DFT results

According to r2SCAN ΔSCF on r2SCAN+rVV10 geometries, a C atom (in a molecule with no bond to the surface; bonded to 3 H and Si; one of 2 alike) of intact adsorbed SiMe2Cl2 on amorphous SiO$_{2}$ surface at a coverage of 4.1 OH per nm² (at a coverage of 0.69/nm²) (remark: its lab check passed, but had no case like this; one small patch, and a learned potential made the glass; the surface is metastable, as it has a lower form) has a core-level C 1s binding energy (from the vacuum level of the adsorbate-free surface, calibrated to one measured line) of 289.93 eV. At the r2SCAN ΔSCF on r2SCAN+rVV10 geometries level, a C atom (in C8H24N4Ta; bonded to 3 H and N; one of 8 alike) of the adsorbed product of the step O-H* + Ta(NMe2)5 → O-Ta(NMe2)4* + HNMe2 on TiO$_{2}$(001) (anatase, hydroxylated, terminal OH at 4.7 nm⁻²) (at a coverage of 0.78/nm²) (remark: its lab check passed, but had no case like this; the real surface's full reconstruction is left out; the product may have lower forms) shows a core-level C 1s binding energy (from the vacuum level of the adsorbate-free surface, calibrated to one measured line) of 291.26 eV. At the PBEsol ΔSCF on r2SCAN+rVV10 geometries level, a C atom (bonded to 3 F and C; one of 2 alike) of intact adsorbed hexafluoroacetylacetone (enol) on monoclinic HfO$_{2}$(001) after amination, with bridge-bonded NH$_{2}$ at 3.8 nm⁻² and bridge-bonded OH at 3.8 nm⁻² (at a coverage of 0.95/nm²) (remark: its lab check passed, but had no case like this; the surface is metastable, as it has a lower form; at best metastable, as a reacted form is lower; a bond of the surface opens) shows a core-level C 1s binding energy (from the vacuum level of the adsorbate-free surface, calibrated to one measured line) of 296.19 eV. According to HSE06 ΔSCF on r2SCAN+rVV10 geometries, a C atom (bonded to 3 H and N; one of 6 alike) of intact adsorbed SiH(NMe2)3 on hydroxylated ($\bar{1}$11) surface of monoclinic ZrO$_{2}$ with 4.5 bridging OH groups per nm² (at a coverage of 0.75/nm²) (remark: its lab check passed, but had no case like this; a bond of the surface opens) has a core-level C 1s binding energy (from the vacuum level of the adsorbate-free surface, calibrated to one measured line) of 290.58 eV. At the r2SCAN ΔSCF on r2SCAN+rVV10 geometries level, a C atom (in a molecule with no bond to the surface; bonded to 2 H and 2 C; one of 2 alike) of intact adsorbed Ru(EtCp)2 on Ru(0001) with one fcc-bound H atom per top-layer Ru atom (at a coverage of 0.99/nm²) (remark: its lab check passed, but had no case like this) shows a core-level C 1s binding energy (from the Fermi level, calibrated to one measured line) of 284.42 eV. According to HSE06 ΔSCF on r2SCAN+rVV10 geometries, a C atom (bonded to 2 H, O and C; C-O 1.45 Å, C-C 1.51 Å; one of 2 alike) of intact adsorbed Si(OEt)4 on bare β-Si$_{3}$N$_{4}$ (0001) surface (at a coverage of 0.67/nm²) (remark: its lab check passed, but had no case like this; the surface is metastable, as it has a lower form; partly dissociated, with a bond stretched by over 18%) has a core-level C 1s binding energy (from the vacuum level of the adsorbate-free surface, calibrated to one measured line) of 292.10 eV. At the PBEsol ΔSCF on r2SCAN+rVV10 geometries level, a C atom (bonded to H and 2 C; C-C 1.36 to 1.49 Å) of intact adsorbed aniline on clean silicon (111) surface with its 2×2 adatom–rest-atom reconstruction (at a coverage of 0.65/nm²) (remark: the real surface's full reconstruction is left out) shows a core-level C 1s binding energy (from the vacuum level of the adsorbate-free surface, calibrated to one measured line) of 288.46 eV. According to HSE06 ΔSCF on r2SCAN+rVV10 geometries, a C atom (bonded to 3 H and N; one of 8 alike) of intact adsorbed Hf(NMe2)4 on amorphous Si$_{2}$N$_{2}$O terminated with 1.7 NH$_{2}$, 3.4 OH and 3.4 NH per nm² (at a coverage of 0.85/nm²) (remark: its lab check passed, but had no case like this; one small patch, and a learned potential made the glass; the surface is metastable, as it has a lower form) has a core-level C 1s binding energy (from the vacuum level of the adsorbate-free surface, calibrated to one measured line) of 290.54 eV.